According to r²SCAN, TiSi2O6 (C2/c) has a mean distance from the Ti site to its 6 nearest neighbours of 1.982 Å.

According to GGA-PBE, a sheet of SnS2 (+0.75% biaxial strain in its plane) has a lowest optical phonon at the zone centre (negative if imaginary) of 186.1 cm⁻¹.

According to PET-OMat-S (machine-learned potential), intermetallic AuAg<sub>2</sub>Sn<sub>3</sub> (#65) has a volume of 22.5 Å³ per atom.

According to HSE06@PBE, Al<sub>4</sub>PSb<sub>3</sub> (#25) (+2% (001) biaxial strain) has a theoretical smallest direct gap of 1.234 eV.

At the HSEsol level, lead zirconate titanate 50/50 (#99) (-3% (100) biaxial strain) shows a theoretical smallest direct gap of 3.860 eV.

According to PET-OMat-S (machine-learned potential), HgCd<sub>2</sub>S<sub>2</sub>Se (#156) has a shear modulus (Hill average) of 16.65 GPa, a Young's modulus (Hill average) of 44.86 GPa, an elastic constant C11 of 76.39 GPa, an elastic constant C12 of 37.09 GPa, an elastic constant C13 of 33.02 GPa and an elastic constant C33 of 80.80 GPa.

At the rev-vdW-DF2 level, Ni<sub>2</sub>AsCl (#99) shows a density of states within about 0.2 eV of the Fermi level of 0.802 states/eV per atom and a mean Fermi velocity of 2.425 10⁵ m/s.

At the GGA-PBEsol level, Y<sub>2</sub>Cr<sub>2</sub>O<sub>3</sub>S<sub>3</sub> (#115) shows a volume of 15.7 Å³ per atom.